r2SCAN run on α-Al2O3 (R-3c), iridium interstitial (Ir_{i}), net magnetization 0 μB (q = +1), 1 μB (q = 0) (remark: one charge is never the lowest (negative U); such barriers missed their lab check, and real ones can be far lower) finished: Marcus barrier height for electron trapping at the defect with charge +1 = 0.03 eV, classical activation energy for hole capture at charge 0, from the CC diagram = 1.40 eV, Marcus barrier for valence-band hole capture by the 0 charge state = 0.82 eV
DD-PBE0 on HSE06 geometries run on β-Si3N4 (P6_3/m), carbon dopant on a silicon site (CSi), charge -1, spin 1/2, about C1 symmetry, nucleus: Si with 4 N at 1.73 to 1.75 Å, 2.71 Å from the atom with the most spin (remark: this charge is never the stable one; the isotropic part lacks core polarization) finished: ²⁹Si isotropic hyperfine coupling constant = -23.5 MHz, ²⁹Si anisotropic hyperfine parameter b (with A∥ = a + 2b) = -2.36 MHz